DFT results

| Crystal | System | Theory | Result |
|---|---|---|---|
| second transition state in the aqueous cleavage of the Si-N bond of Si(NHSiH3)2F-NHSiH3 (a cluster model of silicon nitride) by water (helped by acetic acid) | 3 further explicit waters, etchant at 1 mol/L, associative path; at this point: H transfer | B3LYP-D4/C-PCM | Si–N_LG distance (LG: leaving group) 1.803 angstrom; imaginary frequency magnitude 846 cm^-1 |
| fourth transition state in the aqueous cleavage of the Si-N bond of Si(NHSiH<sub>3</sub>)F<sub>2</sub>-NHSiH<sub>3</sub> (a cluster model of silicon nitride) by HF<sub>2</sub>⁻ | 3 further explicit waters, etchant at 1 mol/L, associative path; at this point: Si-N breaks and H transfer | B3LYP-D4/C-PCM | Si–N_LG distance (LG: leaving group) 2.663 angstrom; imaginary frequency magnitude 111 cm^-1 |
| fourth transition state in the aqueous cleavage of the Si-N bond of Si(NH2)2(OH)-NH2 (a cluster model of silicon nitride) by HO2⁻ (keeping its O-O bond) | 3 further explicit waters, etchant at 1 mol/L, associative path; at this point: Si-N breaks | B3LYP-D4/C-PCM | Si–N_LG distance (LG: leaving group) 2.810 angstrom; imaginary frequency magnitude 71 cm^-1 |
| first transition state in the aqueous cleavage of the Si-N bond of SiF<sub>3</sub>-NHSiH<sub>3</sub> (a cluster model of silicon nitride) by acid hydrolysis with H<sub>3</sub>O⁺ | 6 further explicit waters, etchant at 1 mol/L, associative path; at this point: Si-O forms | B3LYP-D4/C-PCM | Si–N_LG distance (LG: leaving group) 1.680 angstrom; imaginary frequency magnitude 137 cm^-1; internuclear distance of the nascent Si–O bond 2.305 angstrom; angle between the incoming and leaving groups at the reaction center 84 degrees |
| the first transition state in the aqueous cleavage of the Si-N bond of SiF3-NHSi(CH3)3 (a cluster model of SiCN) by HF | 3 further explicit waters, etchant at 1 mol/L, associative path; at this point: Si-F forms and 2 H transfers | B3LYP-D4/C-PCM | Si–N_LG distance (LG: leaving group) 1.685 angstrom; imaginary frequency magnitude 242 cm^-1; internuclear distance of the nascent Si–F bond 2.288 angstrom; angle between the incoming and leaving groups at the reaction center 82 degrees |
| the third intermediate in the aqueous cleavage of the Si-N bond of SiF2-NH in the ring SiF2NH(SiH2NH)3 (a cluster model of silicon nitride) by HF | 3 further explicit waters, etchant at 1 mol/L, associative path; at this point: adduct | B3LYP-D4/C-PCM | Si–N_LG distance (LG: leaving group) 1.988 angstrom; internuclear separation R(Si–O) of the new bond 1.873 angstrom; ∠(new ligand–central atom–leaving group) 87 degrees |
| seventh transition state in the aqueous cleavage of the Si-N bond of Si(NH2)2(OH)-N(SiH3)2 (a cluster model of silicon nitride) by HF with H3PO4 | 3 further explicit waters, etchant at 1 mol/L, its parts already together, associative path; at this point: Si-N breaks | B3LYP-D4/C-PCM | Si–N_LG distance (LG: leaving group) 2.528 angstrom; imaginary frequency magnitude 97 cm^-1 |
| first-formed intermediate of the etch step in which aqueous H<sub>2</sub>PO<sub>4</sub>⁻ breaks the Si-N linkage of the silicon nitride model compound Si(NH<sub>2</sub>)(OH)<sub>2</sub>-N(SiH<sub>3</sub>)<sub>2</sub> | 3 further explicit waters, etchant at 1 mol/L, associative path; at this point: adduct | B3LYP-D4/C-PCM | Si–N_LG distance (LG: leaving group) 1.756 angstrom |
| transition state 1 of the SiF<sub>3</sub>-NHSiH<sub>3</sub> + OH⁻ reaction in water (Si-N cleavage, silicon nitride cluster model) | 2 further explicit waters, etchant at 1 mol/L, associative path; at this point: Si-O forms and H transfer | B3LYP-D4/C-PCM | Si–N_LG distance (LG: leaving group) 1.659 angstrom; imaginary frequency magnitude 58 cm^-1; internuclear distance of the nascent Si–O bond 2.934 angstrom; angle between the incoming and leaving groups at the reaction center 80 degrees |
| silicon nitride cluster model Si(NHSiH<sub>3</sub>)<sub>2</sub>(NH<sub>2</sub>)-NH<sub>2</sub> in the second intermediate state of its Si–N bond-breaking reaction with aqueous H<sub>2</sub>PO<sub>4</sub>⁻ | 3 further explicit waters, etchant at 1 mol/L, associative path; at this point: adduct | B3LYP-D4/C-PCM | Si–N_LG distance (LG: leaving group) 2.058 angstrom; internuclear separation R(Si–O) of the new bond 1.782 angstrom; ∠(new ligand–central atom–leaving group) 178 degrees |
| the transition state of the gas-phase silylation SiH3N(CH3)2 + Si2Cl6 → SiH3SiCl3 + SiCl3N(CH3)2 | singlet path | ωB97X-D3(BJ) | Si-N distance (breaking bond) 1.93 angstrom; MBO of the breaking Si–N bond 0.66; r_Si–Si (bond being broken) 3.18 angstrom; Mayer bond order (MBO) of the Si–Si bond being broken 0.18; Si–Si distance of the bond being formed 2.61 angstrom; Mayer BO (Si-Si, forming) 0.60 |
| third transition state for Si–N bond cleavage by aqueous HF<sub>2</sub>⁻ in the silicon nitride cluster model SiF<sub>3</sub>-NHSi(NH<sub>2</sub>)<sub>3</sub> | 3 further explicit waters, etchant at 1 mol/L, associative path; at this point: H transfer | B3LYP-D4/C-PCM | Si–N_LG distance (LG: leaving group) 1.932 angstrom; imaginary frequency magnitude 504 cm^-1 |
| INT2 for cleavage of the Si-N bond of the SiCN model cluster SiF<sub>3</sub>-NHSi(CH<sub>3</sub>)<sub>3</sub> by F⁻ in aqueous solution | 3 further explicit waters, etchant at 1 mol/L, associative path; at this point: adduct | B3LYP-D4/C-PCM | Si–N_LG distance (LG: leaving group) 1.796 angstrom; internuclear separation R(Si–O) of the new bond 2.028 angstrom; ∠(new ligand–central atom–leaving group) 89 degrees |
| second reaction intermediate for Si–N bond cleavage by HF in the silicon nitride cluster model Si(NH<sub>2</sub>)<sub>3</sub>-NH<sub>2</sub> in aqueous solution | 2 further explicit waters, etchant at 1 mol/L, associative path; at this point: adduct | B3LYP-D4/C-PCM | Si–N_LG distance (LG: leaving group) 2.037 angstrom; internuclear separation R(Si–F) of the new bond 1.714 angstrom; ∠(new ligand–central atom–leaving group) 178 degrees |
| first intermediate in the aqueous cleavage of the Si-N bond of Si(OSiH3)(NH2)2-NHSiH3 (a cluster model of silicon oxynitride) by H2F3⁻ | 3 further explicit waters, etchant at 1 mol/L, associative path; at this point: adduct | B3LYP-D4/C-PCM | Si–N_LG distance (LG: leaving group) 1.729 angstrom; internuclear separation R(Si–F) of the new bond 1.736 angstrom; ∠(new ligand–central atom–leaving group) 90 degrees |
| intermediate of OH⁻-mediated Si-N bond scission in Si(NH<sub>2</sub>)<sub>2</sub>(OH)-NHSiH<sub>3</sub> (silicon nitride cluster model) in aqueous solution | 2 further explicit waters, etchant at 1 mol/L, associative path; at this point: adduct | B3LYP-D4/C-PCM | Si–N_LG distance (LG: leaving group) 1.765 angstrom |
| intermediate 2 for H<sub>3</sub>O⁺-promoted hydrolysis of the Si–N bond of Si(NH<sub>2</sub>)<sub>2</sub>(OH)–NHSiH<sub>3</sub>, a cluster model of silicon nitride, in water | 2 further explicit waters, etchant at 1 mol/L, associative path; at this point: adduct | B3LYP-D4/C-PCM | Si–N_LG distance (LG: leaving group) 1.749 angstrom |